Calculated properties

TiN (100), bare, reaction [C2H5O]* + Mo(PhEt)2 → [C2H5O]Mo(PhEt)* + PhEt (Mo(PhEt)2 = bis(ethylbenzene)molybdenum) at a full inhibitor layer of ethanol (bound by EtOH → C2H5O* + ½ H2; 6.7 per nm²), 1.78 nm² cell
functional: optB88-vdW//r2SCAN+rVV10
remark: not checked against measurements; from a constrained structure, not a true saddle
E_TS relative to the separated reactants: 2.68 eV

bixbyite In2O3 (space group Ia-3), W on In's site, C2-symmetric In site, charge +3, no free-carrier scattering, 1e20 defects/cm³
functional: HSE06 (partly with r2SCAN force constants) + T-matrix and Boltzmann transport
remark: the same calculation in r2SCAN missed its lab check on dopants that give free carriers; the defect's scattering is probably a little low
relative lowering of the 300 K lattice thermal conductivity: 21 %
extra thermal resistivity at T = 300 K: 21 m K/kW

methylated a-SiO2 (SiOCH model) with 2.8 Si-CH3 and 1.4 OH per nm², reaction [C4H7O2]* + Ru(EtCp)2 → EtCp* + [C4H7O2]Ru(EtCp) (Ru(EtCp)2 = bis(ethylcyclopentadienyl)ruthenium) at a full inhibitor layer of butanoic acid (bound by nPrCOOH + OH* → C4H7O2* + H2O; 0.7 per nm²), 1.45 nm² cell, gas at 10 Pa
functional: transition-state theory on rev-vdW-DF2//r2SCAN+rVV10
remark: not checked against measurements; a higher saddle may lie on the way; from a constrained structure, not a true saddle; one patch of a glass that a learned potential made; the slab may have a lower form; with estimated vibrations
decadic logarithm of the rate coefficient in s⁻¹ for reaction out of the adsorbed state at 250 °C: -14.5

the gas-phase ion-pair formation e⁻ + Hf(OMe)3(SMe) → Hf(OMe)3⁺ + SMe⁻ + e⁻
functional: r2SCAN-D4//ωB97X-D3(BJ)
remark: not checked against measurements
0 K thermochemical threshold energy: 8.06 eV

the reaction N2H4* → 2 NH2* on Ru(10-15)
functional: harmonic transition-state theory on RPBE//rev-vdW-DF2
log10(k_f/s⁻¹) at 200 °C: 11.2
log10(k_f/s⁻¹) at 300 °C: 11.6
log10(k_f/s⁻¹) at 400 °C: 11.9
lg(k_rev/s⁻¹) at 300 °C, site-normalised, unit coverages: -11.2
log10 γ at 300 °C, γ = reaction probability per gas-surface collision: 0.0

ligand-exchange intermediate for NbF5(g) + Al(CH3)2Cl(g) → NbClF4(g) + Al(CH3)2F(g), singlet, with both the old and the new bonds
functional: ωB97M-V//ωB97X-D3(BJ)
remark: not checked against measurements
enthalpy change from the free reactants at 298 K: -118.3 kJ/mol

amorphous Ta2O5 with 4.7 OH per nm², tetrakis(dimethylamido)molybdenum adsorbed, 1.27 nm² cell, gas at 10 Pa
functional: transition-state theory on HSE06-D3(BJ)//r2SCAN+rVV10
remark: not checked against measurements; one patch of a glass that a learned potential made; the slab has a lower form
base-10 logarithm of the equilibrium fractional coverage of the intact adsorbate at 250 °C, without reactions: -7.9

the reactant complex of the gas-phase oxidative addition Ir(acac)(CO) + CH3CH2I → Ir(C2H5)(acac)I(CO), singlet; acac: acetylacetonate
functional: ωB97X-D3(BJ)
relative entropy at 298 K and 1 bar (vs. separated reactants): -169.7 J/(mol K)
sum of Hirshfeld atomic charges Σq over the fragment from reactant 1: -0.27 e

monoclinic HfO2 (space group P21/c), N on O's site, charge +2, spin 1/2, on the O site with 3 Hf at a mean 2.08 Å, about C1 symmetry, nucleus: Hf with 6 O at 2.03 to 2.28 Å and 1 N at 2.14 Å, 2.14 Å from the atom with the most spin
functional: HSE06
remark: the isotropic part lacks core polarization
¹⁷⁷Hf principal hyperfine coupling constant (smallest in magnitude): -8.24 MHz
principal component of A(¹⁷⁷Hf) with the second-largest magnitude: -10.4 MHz
¹⁷⁷Hf principal hyperfine coupling constant (largest in magnitude): -11.5 MHz

hexagonal La2O3 (space group P-3m1, #164), Mn substituting for La (Mn_La), net spin 3 μB at charge +1 and 4 μB at charge 0, in a metastable form at charge 0
functional: DD-r2SCAN
remark: one charge is never the lowest (negative U); from an extrapolated curve; such barriers missed their lab check, and real ones can be far lower
classical barrier to electron trapping by the defect in charge state +1, from configuration-coordinate curves: 0.89 eV

Ge(100)-(2×1), with one H on each dimer atom, etch step (*Ge)GeF3 + HF(g) → *GeH + GeF4(g) (HF breaking the last Ge-Ge back bond; once the site has reacted with 2 HF), 1.28 nm² cell
functional: r2SCAN+rVV10
remark: not checked against measurements
energy of adsorption before reaction (negative = favourable): -0.44 eV

wurtzite AlN (space group P63mc, #186), pair made of a N monovacancy and O substituting for N (V_N–O_N), charge +1, spin 1/2, about Cs symmetry, nucleus: Al with 3 N at 1.85 to 1.86 Å and 1 O at 1.90 Å, 3.19 Å from the atom with the most spin
functional: PBEsol on HSE06 geometries
e²qQ/h of ²⁷Al: 13.6 MHz
local spin population from Voronoi analysis: 0.007 electrons

amorphous In-Ga-Zn oxide (In:Ga:Zn = 2:1:3), O atom (bonded to 1 In and 3 Zn at 1.96 to 2.17 Å), defect-free, quenched sample 2
functional: LAK on r2SCAN geometries
remark: such values missed their lab check; a learned potential made the glass
electric quadrupole coupling constant C_Q of the O-17 nucleus: -1.46 MHz

gas-phase reaction Ru(C6H6)(C4H6) → Ru(C4H6) + C6H6, C4H6: butadiene
functional: CCSD(T)//PBE0-D3(BJ)
remark: not checked against measurements
BDE at 298 K: 328.9 kJ/mol

bare Si(100) in the p(2×2) buckled-dimer reconstruction, I atom (in I3Ti; bonded to Ti) of reacted TiI4 (split into I3Ti (on Si) and I (on Si)), coverage 0.85 per nm²
functional: r2SCAN on r2SCAN+rVV10 geometries
remark: other products may be lower; less sure, as electrons probably drifted into a level that the hole pulls down
final-state partial charge on I from Bader analysis, including the charge of the core hole: 0.13 e
extra electrons in the adsorbate's Bader volumes with the core hole relative to the ground state (overestimate of charge transfer): 0.41

pristine Mo(110), bis(ethylbenzene)molybdenum adsorbed on a full inhibitor layer of butylphosphonic acid (bound by BuPO3H2 → PC4H10O3* + ½ H2; 5.9 per nm²), 1.54 nm² cell
functional: transition-state theory on optB88-vdW//r2SCAN+rVV10
remark: not checked against measurements; with estimated vibrations
lg(k_des/s⁻¹), molecular desorption, T = 150 °C: 11.5
lg(k_des/s⁻¹), molecular desorption, T = 250 °C: 12.8